{"compound": "Mo(110) with adsorbed AlBr", "method": "optB88-vdW//rev-vdW-DF2", "remark": "the same calculation in rev-vdW-DF2 missed its lab check on binding energies; some starts fell apart, so it may be short-lived", "Gibbs free energy change on adsorption (harmonic) at 200 °C and 10 Pa [eV]": -1.50, "Gibbs free energy change on adsorption (harmonic) at 300 °C and 10 Pa [eV]": -1.26, "Gibbs free energy change on adsorption (harmonic) at 400 °C and 10 Pa [eV]": -1.03}
{"compound": "CH3NCH2 on the mixed nickel/silicon-terminated NiSi (111) surface", "method": "optB88-vdW//rev-vdW-DF2", "remark": "the same calculation in rev-vdW-DF2 missed its lab check on binding energies", "Gibbs free energy change on adsorption (harmonic) at 200 °C and 10 Pa [eV]": -0.99, "Gibbs free energy change on adsorption (harmonic) at 300 °C and 10 Pa [eV]": -0.71, "Gibbs free energy change on adsorption (harmonic) at 400 °C and 10 Pa [eV]": -0.43}
{"compound": "SiF2 on (131)-oriented C54 TiSi2 with a mixed Si/Ti terminating layer (crystal axes chosen so that a < b < c)", "method": "r2SCAN+rVV10//rev-vdW-DF2", "remark": "the same calculation in rev-vdW-DF2 missed its lab check on binding energies", "Gibbs free energy change on adsorption (harmonic) at 200 °C and 10 Pa [eV]": -1.67, "Gibbs free energy change on adsorption (harmonic) at 300 °C and 10 Pa [eV]": -1.41, "Gibbs free energy change on adsorption (harmonic) at 400 °C and 10 Pa [eV]": -1.15}
{"compound": "adsorbed AlH2(acac) on the mixed Al/Ir-terminated IrAl(110) surface", "system": "acac: acetylacetonate", "method": "RPBE//rev-vdW-DF2", "remark": "the same calculation in rev-vdW-DF2 missed its lab check on binding energies; a bond is so stretched that an adsorbate may be little more than its pieces", "Gibbs free energy change on adsorption (harmonic) at 200 °C and 10 Pa [eV]": -1.41, "Gibbs free energy change on adsorption (harmonic) at 300 °C and 10 Pa [eV]": -1.14, "Gibbs free energy change on adsorption (harmonic) at 400 °C and 10 Pa [eV]": -0.86}